DFT results

r2SCAN gives Ti3PtO (I4/mcm) an Im ε_inter at ħω = 3 eV of 15 and an Im ε_inter at ħω = 5 eV of 9.9.
r2SCAN gives YRu2Zn2B (P4/mmm) an Im ε_inter at ħω = 0.5 eV of 55, an Im ε_inter at ħω = 0.75 eV of 40, an Im ε_inter at ħω = 1 eV of 24, an Im ε_inter at ħω = 1.25 eV of 15, an Im ε_inter at ħω = 1.5 eV of 11 and an Im ε_inter at ħω = 2 eV of 16.
r2SCAN gives Sc4Au5Al (P4/mmm) an Im ε_inter at ħω = 0.5 eV of 86, an Im ε_inter at ħω = 0.75 eV of 40, an Im ε_inter at ħω = 1 eV of 27, an Im ε_inter at ħω = 1.25 eV of 18, an Im ε_inter at ħω = 1.5 eV of 15 and an Im ε_inter at ħω = 2 eV of 9.5.
r2SCAN gives ScHf2Pt3 (Pmmn) an Im ε_inter at ħω = 3 eV of 5.7 and an Im ε_inter at ħω = 5 eV of 15.
r2SCAN gives Sr5In2 (Ibam) an Im ε_inter at ħω = 3 eV of 6.2 and an Im ε_inter at ħω = 5 eV of 2.6.
r2SCAN gives Ti2Cu4GaAl (P4/mmm) an Im ε_inter at ħω = 3 eV of 10 and an Im ε_inter at ħω = 5 eV of 13.
r2SCAN predicts that Mg3PtIn (C2/m) has an Im ε_inter at ħω = 3 eV of 10 and an Im ε_inter at ħω = 5 eV of 3.7.
r2SCAN gives Zr6GaBi2 (P-62m) an Im ε_inter at ħω = 0.5 eV of 31, an Im ε_inter at ħω = 0.75 eV of 35, an Im ε_inter at ħω = 1 eV of 38, an Im ε_inter at ħω = 1.25 eV of 32, an Im ε_inter at ħω = 1.5 eV of 29 and an Im ε_inter at ħω = 2 eV of 21.
r2SCAN+rVV10 gives SbAs (R-3m) an Im ε_inter at ħω = 3 eV of 28 and an Im ε_inter at ħω = 5 eV of 6.0.
r2SCAN gives Mg4Ag2Zn3 (P-3m1) an Im ε_inter at ħω = 0.5 eV of 68, an Im ε_inter at ħω = 0.75 eV of 39, an Im ε_inter at ħω = 1 eV of 34, an Im ε_inter at ħω = 1.25 eV of 52, an Im ε_inter at ħω = 1.5 eV of 49 and an Im ε_inter at ħω = 2 eV of 27.
r2SCAN predicts that Sc4Ni2RhZn (R-3m) has an Im ε_inter at ħω = 3 eV of 8.9 and an Im ε_inter at ħω = 5 eV of 8.8.
r2SCAN gives Sc4GeSe3 (I4/mmm) an Im ε_inter at ħω = 3 eV of 8.7 and an Im ε_inter at ħω = 5 eV of 7.2.
r2SCAN gives YAu2Cd (Fm-3m) an Im ε_inter at ħω = 0.5 eV of 84, an Im ε_inter at ħω = 0.75 eV of 49, an Im ε_inter at ħω = 1 eV of 32, an Im ε_inter at ħω = 1.25 eV of 18, an Im ε_inter at ħω = 1.5 eV of 10 and an Im ε_inter at ħω = 2 eV of 5.6.
r2SCAN predicts that Ba2In7Sn (P-4m2) has an Im ε_inter at ħω = 3 eV of 14 and an Im ε_inter at ħω = 5 eV of 4.0.
r2SCAN predicts that Y3Cu2Au (P4/mmm) has an Im ε_inter at ħω = 3 eV of 6.5 and an Im ε_inter at ħω = 5 eV of 7.9.
r2SCAN predicts that MgPt4CuGa2 (R-3m) has an Im ε_inter at ħω = 3 eV of 9.7 and an Im ε_inter at ħω = 5 eV of 6.4.